Q: What does WC give for the Sn₅Te₆(110) surface (space group #12) (18.6 Å thin film)?
A: The density of states within about 0.2 eV of the Fermi level is 0.556 states/eV per atom.

Task: estimate the PBEsol result for a neutral Mo-on-Ta antisite in Mo₂TaTi (space group #123) (32-site supercell, all Δμ = 0 relative to the elemental phases).
Answer: defect formation energy -0.04 eV

Q: What does r2SCAN give for Co2Pt2NiAl5 (space group Amm2)?
A: The bulk modulus is 183 GPa.

Task: estimate the PBEsol result for a neutral vacant S site (next to 3 In) in ordered In₀.₇₅Ga₀.₂₅Se₀.₂₅S₀.₇₅ (space group #6) (32-site supercell, all Δμ = 0 relative to the elemental phases) (remark: doubtful: it relaxed to a cell whose proportions differ from the given one's by over 8%).
Answer: defect formation energy 2.17 eV